Simulation summary

Experimentally, La3TaO7 (orthorhombic weberite, Cmcm) has a band gap of 4.6 eV. According to HSE06, La₃TaO₇ in C222₁, orthorhombic has a computed direct gap E_g,dir of 5.439 eV.